Calculated properties

DFT (PBEsol) gives the (001) surface of CoNiB2 [P21/m] (10.7 Å film) a mean nearest-neighbour (NN) spacing of 1.919 Å, a geometric slab thickness excluding atomic radii of 9.456 Å and a closest atom–atom distance of 1.779 Å.
DFT-LDA gives V substituting for Hf in HfS3 [P21/m] (under +1.5% of biaxial strain in the (001) plane, 1 in 8) a net spin magnetization integrated over the cell of 1 Bohr magnetons and a maximum local spin moment of 1.060 Bohr magnetons.